Computed values

* Rh(cod)Cp/purge/O$_3$/purge cycle for thermal ALD of Rh on Rh(211), doses: 10 Pa for 2 s then 100 Pa for 10 s, with 5 s purges, cod: 1,5-cyclooctadiene: a mean-field microkinetic model on optB88-vdW//rev-vdW-DF2 (worse than guessing on published processes) (remark: this model missed its lab check; depends on steps whose barriers are unknown; every site acts as a step edge in the model; the precursor already loosens a ligand as it lands; the model has no sink for the precursor's carbon, so any that stays limits growth; crowding rests on a rough rule; saturation is unsure, as dense layers rebuild the surface; self-limited growth) net Rh growth per cycle (200 °C) 3.0 atoms/nm², net Rh growth per cycle (300 °C) 3.5 atoms/nm², net Rh growth per cycle (400 °C) 1.7 atoms/nm²